## monoclinic ZrO₂ [P2₁/c], silicon–lanthanum defect pair (Si_Zr–La_Zr), charge 0, spin 1/2, about C1 symmetry, nucleus: Zr with 7 O at 2.08 to 2.27 Å, 2.27 Å from the atom with the most spin
DD-PBE0 on HSE06 geometries results
remark: a lower, rearranged state exists; the isotropic part lacks core polarization
Zr-91 spin-dipolar hyperfine constant A_dip (A∥ = A_iso + 2A_dip): -0.35 MHz

## HfZrO4 [Pc], Ta on Hf's site next to a vacancy of O, polar orthorhombic phase, Hf and Zr in alternate (001) planes, charge -2, spin 1/2, on the O site with 1 Hf and 2 Zr at a mean 2.11 Å, about C1 symmetry, nucleus: Zr with 6 O at 2.03 to 2.31 Å, 3.06 Å from the atom with the most spin
DD-PBE0 on HSE06 geometries results
remark: hardly checked against measurements for such a metal; the isotropic part lacks core polarization
Zr-91 spin-dipolar hyperfine constant A_dip (A∥ = A_iso + 2A_dip): -6.42 MHz